Calculated properties

HSE06 predicts that Y4SnBiS2 in P2/m has a bulk elastic modulus of 69 GPa.

SevenNet-0 (machine-learned potential) gives Zn$_{4}$Pd$_{4}$La$_{3}$ in Immm a bulk elastic modulus of 77 GPa.

EAM (force field) predicts that NiPd$_{4}$Co$_{4}$ in I4/mmm has a bulk elastic modulus of 181 GPa.

r2SCAN gives Ta3Ru3AgAl in Pmm2 (in the unit cell of Mo3Ru3AgAl) a bulk elastic modulus of 280 GPa.

SevenNet-l3i5 (machine-learned potential) predicts that Mo2Co5Ru in Amm2 has a bulk elastic modulus of 245 GPa.

r2SCAN gives Ga$_{2}$Ir$_{2}$ScSr in P$\bar{3}$m1 a bulk elastic modulus of 87 GPa.

r²SCAN+D3(BJ) gives C$_{32}$H$_{26}$P$_{2}$O$_{4}$ in P$\bar{1}$ a bulk elastic modulus of 13 GPa.

SevenNet-0 (machine-learned potential) gives ordered Cs$_{0.75}$Na$_{0.25}$NbO$_{3}$ in Im$\bar{3}$m a bulk elastic modulus of 171 GPa.

SevenNet-l3i5 (machine-learned potential) gives ordered Mg$_{0.5}$Hg$_{0.25}$Zn$_{0.25}$Te in Pm a bulk elastic modulus of 34 GPa.

MACE-MPA-0 (machine-learned potential) predicts that Co$_{8}$Fe$_{2}$WV in P$\bar{4}$m2 has a bulk elastic modulus of 234 GPa.

EAM (force field) gives CuNiCoTi in Pmmm (remark: doubtful: it relaxed to a cell whose proportions differ from the given one's by over 8%) a bulk elastic modulus of 123 GPa.

PET-OMAD-S (machine-learned potential) gives GaB$_{4}$AsSb$_{4}$ in R3m a bulk elastic modulus of 93 GPa.

Stillinger-Weber (force field) gives ordered Cd$_{0.2}$Hg$_{0.8}$Se$_{0.2}$Te$_{0.8}$ in Imm2 a bulk elastic modulus of 44 GPa.

PBEsol gives Bi$_{2}$PtCs$_{2}$ in Cmcm a bulk elastic modulus of 14 GPa.

r2SCAN predicts that Sn$_{4}$Ag$_{3}$Co in P$\bar{3}$m1 has a bulk elastic modulus of 81 GPa.

PBEsol predicts that TlHgRbCl$_{6}$ in P312 has a bulk elastic modulus of 15 GPa.

MACE-MPA-0 (machine-learned potential) gives Bi3O4Cl in P4/mmm a bulk elastic modulus of 66 GPa.

PET-OMat-S (machine-learned potential) gives HgIn$_{4}$Te$_{3}$ in P2/c a bulk elastic modulus of 28 GPa.

LDA predicts that GaS in Pnnm has a bulk elastic modulus of 46 GPa. Experiment gives GaS (P63/mmc) a bulk modulus of 37 GPa.

LDA predicts that L12 ScIr3 in Pm-3m (at 2 GPa) has a bulk elastic modulus of 298 GPa.

LDA gives ordered Si$_{0.5}$Ge$_{0.5}$ in Pmma a bulk elastic modulus of 80 GPa.

PET-MAD-S 1.6+D3(BJ) (machine-learned potential) predicts that MgAg$_{2}$SiSeTe$_{3}$ in Cm has a bulk elastic modulus of 47 GPa.

r2SCAN gives Ag$_{2}$YbP$_{2}$ in P$\bar{3}$m1 (keeping the YbZn$_{2}$P$_{2}$ lattice) a bulk elastic modulus of 106 GPa.

EAM (force field) gives W$_{5}$Ti$_{4}$ in I4/mmm a bulk elastic modulus of 189 GPa.